DFT results

Q: What does PBE+D3(BJ) give for trigonal TaMoS2Se2 [P3m1, #156]?
A: The volumetric mass density is 7.178 g/cc, the mean nearest-neighbour (NN) spacing is 2.477 Å, the length of lattice vector a is 3.290 Å, the unit-cell edge length c is 12.32 Å and the average distance from the Ta site to its 6 nearest neighbors is 2.516 Å.